Computed values

Task: estimate the r2SCAN result for hexagonal PdCN2 (P63/mmc, no. 194) (remark: doubtful: a missing or small moment may come from starting with too little spin, or none).
Answer: density of states within about 0.4 eV of the Fermi level 0.327 states/eV per atom

Q: What does r2SCAN give for orthorhombic MnFe14Al (Cmmm, no. 65) (uniaxially strained by +1.5% along [001], zero transverse strain)?
A: The density of states within about 0.4 eV of the Fermi level is 0.749 states/eV per atom, the spin polarisation near the Fermi level is -22.56 % and the largest spin moment on one atom is 2.628 μB.

Q: What does PBEsol give for tetragonal Nb3W4Mo (I4/mmm, no. 139) (under 10 GPa)?
A: The density of states within about 0.4 eV of the Fermi level is 0.487 states/eV per atom.

Task: estimate the r2SCAN result for monoclinic Ag3Ga2BiSe6 (C2/m, no. 12) (with the lattice vectors of Ag3InGa2Se6).
Answer: density of states within about 0.4 eV of the Fermi level 0.093 states/eV per atom

Q: What does vdW-DF2 give for Mg2HgBN3 (I4/mmm)?
A: The density of states within about 0.4 eV of the Fermi level is 0.185 states/eV per atom.

Task: estimate the HSE06 result for triclinic Pt2NiPdSe8 (P-1, no. 2).
Answer: density of states within about 0.4 eV of the Fermi level 0.249 states/eV per atom

Task: estimate the r2SCAN result for tetragonal ScAg2O4 (I41/a, no. 88) (remark: doubtful: a missing or small moment may come from starting with too little spin, or none).
Answer: density of states within about 0.4 eV of the Fermi level 0.505 states/eV per atom

Task: estimate the PBEsol result for orthorhombic CoPd7Pt (Imm2, no. 44) (ferromagnetic (110) planes stacked antiferromagnetically).
Answer: density of states within about 0.4 eV of the Fermi level 1.496 states/eV per atom and largest spin moment on one atom 2.175 μB